Computed values

| Crystal | System | Theory | Remark | Core-level Si 2p3/2 binding energy (from the vacuum level of the adsorbate-free surface, calibrated to one measured line) [eV] | Core-level Si 2p3/2 binding-energy shift (relative to the substrate's own line) [eV] |
|---|---|---|---|---|---|
| Si(100)-(2×1) with one NH2 and one H coadsorbed on each dimer in a non-alternating arrangement along the row | surface Si atom (bonded to 3 Si, and to C of the adsorbate; 1.7 Å below the adsorbate-free surface's top heavy atom) beside reacted CO (turned into CH2NO (with NH2 from the slab, on Si)), adsorbed at an areal density of 0.85/nm² | PBEsol ΔSCF on r2SCAN+rVV10 geometries | other products may be lower | 103.67 | 0.28 |